Compound; Symmetry; System; Theory; Remark; ε(0); measured
RbNaCdO2; C2/m; -; r2SCAN meta-GGA; -; 12.0; -
In2AlGaSe6; P1, No. 1; -; DFT (PBEsol); doubtful; 12.1; -
Na3NbS2Se2; Fmm2, No. 42; -; DFT (PBEsol); -; 12.3; -
MgCd2S3; P-3m1; +1.5% biaxial strain in the (0001) plane; r2SCAN meta-GGA; -; 26.0; -
BaSr2Zn3O6; C2, No. 5; pressurized to 3 GPa; r2SCAN meta-GGA; -; 12.5; -
Cd2Zn3Se4Te; Imm2; -; r2SCAN meta-GGA; doubtful; 10.2; -
fergusonite lanthanum niobate; C2/c, No. 15; (001) plane strained biaxially by +1.2%; r2SCAN meta-GGA; -; 19.4; unstrained LaNbO4 (C2/c): static permittivity 19.3 (microwave dielectric ceramic)
LiAlO2; I-42d; on the lattice of LiGaO2; r2SCAN meta-GGA; -; 6.4; -
NaInPbO4; I-4; -; DFT (PBEsol); doubtful; 8.4; -
BaZrN2; P4/nmm, No. 129; pressurized to 12 GPa; r2SCAN meta-GGA; -; 23.2; -
Sr2CdO2Br2; C2/m; -; r²SCAN+D3(BJ); -; 10.1; -
La2Pd2O5; P4_2/m, No. 84; -; DFT (PBEsol); -; 18.7; -